## aqueous-phase conversion of [Ge(OH)5]⁻ to [Ge(C6H5O)(OH)4]⁻ by C6H6O with release of H2O, ligand, in any protonation state: phenolate
ωB97M-V/SMD//B3LYP-D4 with 12 explicit outer waters plus a DLPNO-CCSD(T) correction found without them results
remark: not checked against measurements, and ωB97M-V/SMD's mean absolute error on binding constants is 2.5 log units
log K value for the reaction at 25 °C: 1.2

## ligand exchange [WO2(OH)2(H2O)2] + C7H6O3 → [WO(C7H4O3)(OH)2(H2O)] + 2 H2O in water, ligand, in any protonation state: salicylate
PBE0-D3(BJ)/SMD//B3LYP-D4 with no outer waters results
remark: not checked against measurements, and ωB97M-V/SMD's mean absolute error on binding constants is 9.3 log units
log K value for the reaction at 25 °C: 1.2